Crystal, Symmetry, System, Functional, Density of states within about 0.2 eV of the Fermi level [states/eV per atom], Energy relative to the unstrained cell [meV/atom], "Mean in-plane stress, positive in tension [GPa]"
GeSi3C3Sn, "P3m1, No. 156", (0001) in-plane biaxial strain of -1.5%, GFN1-xTB (tight binding), 0.244, 6.116, -2.547